{"compound": "(101)-oriented Be2GeSiP4 surface", "space_group": "I-4, tetragonal", "method": "r2SCAN+rVV10", "surface energy γ [J m⁻²]": 1.38}